barium diiodide (BaI₂) (P6̄2m, No. 189) by r²SCAN => total magnetic moment per atom 0.00 μB/atom
SbAs (Fm-3m) by r2SCAN+rVV10 => E_f 0.06 eV atom⁻¹
NaBeP (P4/nmm, No. 129) by r2SCAN+rVV10 => total magnetic moment per atom 0.00 μB/atom
TaHgPbSb (P4/nmm) by r²SCAN => V/N 24.9 Å3/atom
K₂Au₃Tl (Pmma, No. 51) by DFT-LDA => total magnetic moment per atom 0.00 μB/atom
In3SCl (R3c) by r2SCAN+rVV10 => m*_DOS,e 2.20 m0, m*e along the lightest axis 0.40 m0, electron effective mass in the heaviest direction 0.63 m0, CB to CB+1 separation ΔE at the CBM k-point 0.54 eV, hole density-of-states effective mass 4.55 m0, hole effective mass in the lightest direction 1.51 m0
Ca₂TiSi₃O₁₀ (P1̄, No. 2) by r²SCAN => V/N 10.8 Å3/atom
Ba2MnCd3Sb4 (P3m1) by r2SCAN+rVV10, averaged at 300 K => average hole effective mass 0.28 m0
GaSn₂Br₅ (Pbcn, No. 60) by r2SCAN+rVV10 => total magnetic moment per atom 0.00 μB/atom
KSn3SbTe5 (R-3m) by HSE => computed band gap Eg 0.38 eV
CsCdSb (P63/mmc) by HSE => computed band gap Eg 0.66 eV
LiBeSi (P6₃/mmc, No. 194) by a learned potential, on a structure that the potential relaxed and DFT didn't => volume after relaxation with a machine-learning interatomic potential instead of DFT 12.43 Å3/atom, energy of formation ΔEf from a machine-learned interatomic potential at the geometry optimized with that potential rather than DFT -0.012 eV atom⁻¹, MLP-predicted formation energy with respect to competing phases for a structure relaxed by the MLP only, without DFT 135 meV atom⁻¹
LiTiO₂ (I4₁/amd, No. 141) by r²SCAN => minimum plasma energy over polarizations 1.75 eV, solar absorptance αs (flat surface) 44 %, negative of the ratio of the real to the imaginary part of the permittivity at 633 nm 0.78, reflectance at 633 nm 69 %, visible light transmission (VLT) at 10 nm film thickness 77 %, reflectance contrast between polarisations at 633 nm 36 points
DyTl₃ (Pm3̄m, No. 221) by PBEsol, quasi-harmonic to first order => orientationally averaged linear TEC α at room temperature (GGA-PBEsol) 20.5 ppm/°C, mode-averaged Grüneisen parameter at room temperature calculated with the PBEsol functional 2.15
Mg₂IrH₆ (Fm3̄m, No. 225) by isotropic Eliashberg theory in PBEsol => Tc (isotropic Migdal–Eliashberg) 130.6 K
Cs₂MgBr₄ (Fd3̄m, No. 227) by r²SCAN => total magnetic moment per atom 0.00 μB/atom